Calculated properties

When the gas-phase ion-pair formation e⁻ + PGMEA → CH3OCH2CHCH3⁺ (rearranged) + OAc⁻ + e⁻ (parent molecule: 1-methoxy-2-propyl acetate) is calculated with CCSD(T)//ωB97X-D3(BJ) (remark: not checked against measurements), the thermochemical threshold at 0 K is 6.62 eV. We ran r2SCAN meta-GGA on a (001) slab of orthorhombic Rh$_{2}$Si in Pnma (Co$_{2}$Si-type, lattice axes b < a < c, slab thickness 22.1 Å, relaxed 1×1, cut between layers separated by 0.80 Å, Rh outermost on each side, Rh lying 0.77 Å under the outermost atom) (remark: r2SCAN probably overstates the clean faces' magnetism) and found that its atomic displacement along the outward surface normal from the bulk-truncated position is 0.00 Å, its lateral displacement relative to the bulk-terminated position is 0.03 Å, its net Bader charge is -0.52 e and its d$_{min}$(Rh-Si) is 2.374 Å. When the reaction CH2* → CH* + H* (decomposition of an adsorbed fragment; the group's H moves to a surface Ge atom that is two bonds from its site) bridging the two atoms of one dimer (Ge and Ge) on otherwise clean Ge(001)-(2×1) surface (surface cell area 2.56 nm²) is calculated with transition-state theory on r2SCAN+rVV10 (remark: this method missed its lab check on barriers; other bonds change too; the surface rearranged as it relaxed), the log10 of the rate coefficient in s⁻¹ for crossing the barrier from the path's starting point at 300 °C is -7.7, the log10 of the rate coefficient in s⁻¹ for crossing the barrier from the path's starting point at 400 °C is -4.6 and the log10 of the rate coefficient in s⁻¹ for crossing the barrier from the path's starting point at 500 °C is -2.3. When AlH(CH$_{3}$)$_{2}$ + CH$_{3}$CH(CH$_{3}$)OH → Al(CH$_{3}$CH(CH$_{3}$)O)(CH$_{3}$)$_{2}$ + H$_{2}$ (protonolysis, gas phase) is calculated with PW6B95-D3(BJ)//ωB97X-D3(BJ) (remark: the same calculation in ωB97M-V missed its lab check on activation energies), the enthalpy barrier at 298 K with respect to the free reactants on the singlet potential energy surface is -38.1 kJ/mol. When the reaction SiH3N(CH3)2* → SiH2N(CH3)2* + H* on Si-terminated C54-TiSi2(111) precovered with 4.4 CH3CH(CH3)O per nm² (1.36 nm² cell) is calculated with RPBE//rev-vdW-DF2 (remark: the layer has a lower arrangement that the search missed; the surface itself rearranges; counts from the reactant's rearranged layer; the top may be too high, as its layer is in a higher form than the reactant's; the search may have missed a lower arrangement of the layer), the energy of the activated complex relative to the reactant in the gas phase is 3.14 eV. We ran r2SCAN meta-GGA on a near-interface O vacancy in a-SiO$_{2}$/β-Ga$_{2}$O$_{3}$($\bar{2}$01) (1.7 Å into the β-Ga2O3 from interface 1, total charge 0, reaction: the O vacancy + H2 → 2 H on its cations) (remark: one path at one site in one model; the start was held apart, and is no minimum; not checked against measurements) and found that its forward energy barrier is 0.81 eV and its ΔE = E$_{final}$ − E$_{initial}$ is -1.14 eV. We ran ωB97M-V/C-PCM//B3LYP-D4 on the aqueous oxidation of the Si-Si bond of SiF3-SiH3 (a cluster model of silicon) by H2SO5 (3 further explicit waters, etchant at 1 mol/L, its parts already together, multistep oxidation) (remark: this method missed its lab check; the change with temperature is unreliable) and found that its log10 of the per-bond transition state theory rate in s⁻¹ at 80 °C with 1 M preformed etchant complex is -1.8 and its log10 of the per-bond transition state theory rate in s⁻¹ at 130 °C with 1 M preformed etchant complex is -1.2. We ran RPBE on r2SCAN geometries on Be impurity in cubic RuSi in Pm$\bar{3}$m (chemical potentials bounded by the elemental phases or spontaneous vacancy formation, competing compounds not considered) (remark: the same calculation in r2SCAN missed its lab check; this route is in doubt) and found that its equilibrium activation energy Q for diffusion via Ru vacancies in the Ru-rich limit, measured from its lowest-energy site is 6.80 eV and its equilibrium E$_{a}$ for Ru-vacancy-assisted diffusion from the ground-state site, Si-rich is 5.39 eV. When Tm:HfO$_{2}$ in the antipolar Pbca phase, 12.5 cation% Tm, with compensating V_O on 3.12% of O sites (zero stress, one Hf$_{28}$Tm$_{4}$O$_{62}$ special quasirandom structure (SQS)) is calculated with r2SCAN+rVV10 (remark: not checked against measurements), the energy above the polar orthorhombic phase (Pca2_1) is -5.3 meV per formula unit. When vacancy-mediated migration of Ga in orthorhombic TiSi in Pnma (on the Si site, paired with a V_Si, axes b < c < a) is calculated with RPBE on r2SCAN geometries (remark: the same calculation in r2SCAN missed its lab check), the extrinsic diffusion activation energy (fixed vacancy concentration) is 2.74 eV. We ran r2SCAN on r2SCAN+rVV10 geometries on an O atom (in C2H6OSSb; bonded to C and Sb; accepting an H bond from O) of the adsorbed product of the step O-Sb(OEt)2* + H2S → O-Sb(OEt)(SH)* + EtOH (earlier: Sb(OEt)3 binds at O-H and loses OEt as EtOH) on hydroxylated α-cristobalite SiO$_{2}$(101) (single silanols, 4.9 OH/nm²) (surface coverage 0.61 nm⁻²) (remark: the product may have lower forms; less sure, as electrons probably drifted into a level that the hole pulls down) and found that its Q$_{Bader}$ of O (final state, incl. core-hole charge) is -0.71 e and its increase in the adsorbate's Bader electron population with the core hole (an overestimate of the charge transfer) is 0.14. We ran rev-vdW-DF2 on an ordered monolayer of the phosphonic acid C4H11O3P (R-PO(OH)2 → RPO3H* + ½ H2, R = butyl) on adsorbate-free β-phase Mo$_{2}$N(001) (2-molecule cell, 3.69 molecules/nm²) (remark: this kind of calculation missed its lab check; r2SCAN+rVV10's magnetism here may be an artefact; such changes were mostly too negative; protons moved, so the layer isn't quite the equation's product) and found that its work function shift ΔΦ on coating is -1.11 eV. We ran harmonic transition-state theory on RPBE//rev-vdW-DF2 on the reaction TiI4* → TiI3* + I* on Al-terminated γ-TiAl(110) precovered with 17.5 Al per nm² (1.37 nm² cell) (remark: may be too fast, as any rise to the separated fragments isn't counted; DFT didn't follow the whole path) and found that its log10 of the reactive sticking probability at 300 °C is -0.6. When an ordered monolayer of the carboxylic acid C5H10O2 (R-COOH → RCOO* + ½ H2, R = butyl) on bare CoSi2(111), ending in a Si-Co-Si trilayer is calculated with r2SCAN+rVV10 on rev-vdW-DF2 geometries (remark: not checked against measurements; a small difference, which magnifies errors), the grafting energy per additional molecule between grafting densities of 3.28 and 4.10 nm⁻² (negative = favourable) is -2.8 eV. We ran HSE06 hybrid DFT on F on O's site in amorphous In2O3 (at an O site originally bonded to In at 2.12 Å, In at 2.12 Å, In at 2.18 Å, In at 2.25 Å) (remark: a learned potential made the glass; not checked against measurements; one site in one model) and found that its Fermi level, counted upwards from the conduction band minimum, at which the ion takes two electrons and parts into a neutral O vacancy and a distant ion (charge +1) is 1.05 eV. When the dissociation of adsorbed SiH$_{2}$Cl$_{2}$ into adsorbed SiHCl$_{2}$ and H on the F-covered, Si-terminated Mo$_{3}$Si(110) surface (14.8 F nm⁻²) (1.35 nm² surface supercell) is calculated with optB88-vdW//rev-vdW-DF2 (remark: the same calculation in rev-vdW-DF2 missed its lab check on clean surfaces' barriers; the surface itself rearranges; the layer rearranges into a lower form than its reference; it may split as it lands; the layer has a lower arrangement that the search missed; counts from the reactant's rearranged layer; may include a further rebuilding of the surface), the reaction barrier measured from the adsorbed reactant is 1.59 eV. When the gas-phase protolysis TaH2(CH3O)Cp2 + CH3OH → TaH(CH3O)2Cp2 + H2 is calculated with transition-state theory with Eckart tunneling on r2SCAN-D4//ωB97X-D3(BJ) (remark: the same calculation in ωB97M-V missed its lab check on rates; part of the path wasn't followed, so the barrier may be higher), the log10 rate constant (cm3 molecule-1 s-1, 100 °C, high-P limit) is -23.1, the log10 rate constant (cm3 molecule-1 s-1, 200 °C, high-P limit) is -21.3, the log10 rate constant (cm3 molecule-1 s-1, 300 °C, high-P limit) is -20.1 and the log10 rate constant (cm3 molecule-1 s-1, 400 °C, high-P limit) is -19.2. We ran ωB97X-D3(BJ) on an intermediate of the gas-phase protolysis Pt(MeCp)(CH3)3 + HBr → Pt(MeCp)(CH3)2Br + CH4 (singlet state, with the old Pt-C and the new H-C as its only reacting bonds) and found that its r_Pt–C (bond cleaved in the reaction) is 2.49 Å, its Pt–C Mayer BO (bond cleaved in the reaction) is 0.37, its r_H–Br (bond cleaved in the reaction) is 2.50 Å, its H–Br Mayer BO (bond cleaved in the reaction) is 0.13, its r(Pt–Br) for the bond made in the reaction is 3.59 Å and its Mayer bond order for the platinum–bromine bond established in the course of the reaction is 0.18. When a shorted FeCAP made of (001)-oriented Pca21 ZrO$_{2}$ and Mo(110) electrodes (8 cation planes thick, bcc Mo strained to fit the film, abrupt single-domain model, polarization counted from cubic fluorite, with 1/2 O removed and 1/2 F added for each outermost cation at its top interface, polarized away from the top interface) is calculated with LDA on r2SCAN+rVV10 geometries (remark: the same calculation in HSE06 missed its lab check), the electron Schottky barrier height with polarization pointing away from the interface is 1.13 eV, the electron barrier height for polarization directed toward the interface is 1.16 eV, the hole SBH at the interface on the tail side of the polarization vector is 2.68 eV and the depth of the valence-band maximum below the electrode Fermi level (P toward the interface) is 2.66 eV. We ran B3LYP-D4/C-PCM with no outer waters on [Cu(C$_{6}$H$_{4}$N$_{3}$)$_{2}$]⁻ in aqueous solution (linear, singlet, ligand bound by 2 ring N; ligand, in any protonation state: benzotriazole) and found that its maximum harmonic frequency ω$_{max}$ is 3201 1/cm. We ran LAK on r2SCAN geometries on an O atom (bonded to 1 Ga and 3 Zn; 3.80 Å from the defect) at an O vacancy (charge +2; the missing O was bonded to 1 Ga and 3 Zn; nearest metals Zn at 2.3 Å, Zn at 2.4 Å, Zn at 2.7 Å, Ga at 3.0 Å and Ga at 3.5 Å) in amorphous gallium-zinc oxide (1:2 Ga:Zn) (remark: such values missed their lab check; a learned potential made the glass) and found that its ¹⁷O QCC (C_Q) is 2.03 MHz. When C_O with added H near the a-HfO$_{2}$/a-InGa$_{3}$Zn$_{2}$O$_{8}$ interface (depth in a-InGa$_{3}$Zn$_{2}$O$_{8}$ = 1.9 Å, relative to interface 1) is calculated with HISS (remark: one site in one model; one charge is only metastable; the passivant doesn't stay bonded at the defect; includes a wider rearrangement of the stack; a lower state of another sort isn't counted; its depth differs with its charge; the same calculation in HSE06 missed its lab check), the +3/+2 CTL referenced to the VBM of amorphous InGa$_{3}$Zn$_{2}$O$_{8}$ is 5.34 eV. When a H dopant on a Sb site in tetragonal ordered AlSb$_{0.5}$As$_{0.5}$ in P$\bar{4}$m2 (alloy with ordered site occupancies) is calculated with r2SCAN+rVV10 with HSE06 band edges, the no-phonon line energy for electron trapping by the defect in charge state +2 is 0.96 eV, the lattice relaxation energy for electron capture by the +2 charge state is 0.52 eV, the average phonon energy ⟨ħω⟩ for electron trapping at a defect of charge +2 is 19 meV, the lower bound on the Huang–Rhys factor S for electron capture in charge state +2 is 27.0, the classical CC-diagram barrier to nonradiative electron trapping by a defect of charge +2 is 0.09 eV and the PL FWHM (300 K, electron capture, initial charge +2) is 0.39 eV. We ran r2SCAN+rVV10 on the reaction Si-O + CH3OH → Si-OCH3 + H-O of one molecule with one Si-O bond in organosilicate glass (SiCOH) with 25% of its bridges as Si-CH$_{2}$-Si (Si$_{32}$C$_{16}$O$_{48}$H$_{32}$ model) (single typical site: bond length 1.62 Å, Si under attack with 4 O neighbors, departing O with 2 Si neighbors and a bond angle of 128°) (remark: not checked against measurements; the glass is a bond-switching model) and found that its pre-reaction complex (PRC) formation energy from the free gas molecule and the empty glass host is -0.59 eV.